{"compound": "Ca6RuO8", "space_group": "I4/mmm", "method": "DFT-LDA", "remark": "doubtful: the average over energy may be far from the value at the Fermi level itself, and can even change the other way", "DOS within ~0.4 eV of EF [states/eV per atom]": 0.279, "spin polarization near the Fermi level [%]": -84.37}
{"compound": "Ti2PdNi2", "space_group": "P4/mbm", "system": "(100) slab, film 13.5 angstroms in thickness", "method": "r2SCAN+rVV10", "DOS within ~0.2 eV of EF [states/eV per atom]": 0.680}
{"compound": "ZrNi2Si", "space_group": "P6_3/mmc", "system": "(10-10) slab, film 10.2 angstroms in thickness", "method": "HSE", "remark": "doubtful: it includes the strain energy of another functional's geometry", "γ_surf [J m-2]": 2.7}
{"compound": "La2ScAg", "space_group": "P4mm", "system": "(110) surface, 20.1 Å film", "method": "r2SCAN+SOC", "DOS within ~0.2 eV of EF [states/eV per atom]": 1.260}
{"compound": "NiTl2OsO6", "space_group": "Fm-3m", "method": "GGA-PBEsol", "remark": "not the ground state", "computed gap between the highest occupied and lowest unoccupied levels [eV]": 0.000}
{"compound": "Ag2CuSn", "space_group": "Pmmn", "system": "(100) slab, film 6.9 angstroms in thickness", "method": "GGA-PBEsol", "remark": "doubtful", "DOS within ~0.2 eV of EF [states/eV per atom]": 0.313}
{"compound": "ordered Sn0.4Ge0.2Si0.4", "space_group": "C2/m", "system": "substitutional As impurity at the Ge site (As(Ge)), 1/6 substitution", "method": "GGA-PBEsol", "substitution energy E_sub [eV]": 0.3}
{"compound": "Pt5Ni4", "system": "(001) thin film, ~8 Å thick ({210} of the parent cubic lattice), outermost Ni replaced by Cu", "method": "DFT-LDA", "DOS within ~0.2 eV of EF [states/eV per atom]": 1.532, "spin polarization near the Fermi level [%]": -26.24, "maximum atom-resolved spin moment [μ_B]": 0.556}